Computed values

PET-OMat-S (machine-learned potential) run on tetragonal MoTa7 [P4/mmm, No. 123] finished: elastic modulus C44 = 27.78 GPa, Hill-averaged Poisson ratio = 0.423, longitudinal wave speed cL in a polycrystal = 3.829 km s⁻¹, polycrystalline transverse sound velocity = 1.401 km s⁻¹, Debye temperature (elastic) = 181.1 K
rev-vdW-DF2 run on TiSn3Se8 [P2/m], +1.2% uniaxial strain along [100] finished: cell volume per atom = 25.8 Å³ per atom
PBEsol on HSE06 bands with spin–orbit coupling run on ScGaAl2N4 [Cmmm] finished: orientation-averaged electron mobility at room temperature = 234.4 cm² V⁻¹ s⁻¹, longitudinal electron mobility (parallel to stress, 300 K) = 344.9 cm² V⁻¹ s⁻¹, electron mobility μe at room temperature averaged over directions normal to the stress axis = 179.2 cm² V⁻¹ s⁻¹, direction-averaged hole drift mobility at room temperature = 97.12 cm² V⁻¹ s⁻¹, hole mobility along the stress direction at room temperature = 164.9 cm² V⁻¹ s⁻¹, 300 K mobility of holes averaged over directions perpendicular to the stress = 63.21 cm² V⁻¹ s⁻¹
HISS run on tetragonal CdPd2Ti [P4/mmm, No. 123], lattice parameters set to TiPd2In values finished: calculated energy gap = 0.00 eV
HSE06 run on hexagonal Nb4B2SnO [P-6m2, No. 187] finished: heat of formation = -0.86 eV/atom
revM06 run on cubic ordered Al0.25In0.75N [P-43m, No. 215] finished: calculated energy gap = 3.23 eV
r²SCAN+rVV10 run on Pd3Sn [I4/mmm], on the lattice of Ni3Sn finished: average DOS within approximately ±0.2 eV of the Fermi level = 0.238 states/eV per atom, average Fermi velocity = 10.62 10⁵ m/s
PBEsol run on TaGeAs [I4mm] finished: elastic modulus C13 = 78.44 GPa, elastic modulus C33 = 312.6 GPa, elastic modulus C44 = 110.5 GPa, Hill-averaged Poisson ratio = 0.216, longitudinal wave speed cL in a polycrystal = 5.183 km s⁻¹, polycrystalline transverse sound velocity = 3.120 km s⁻¹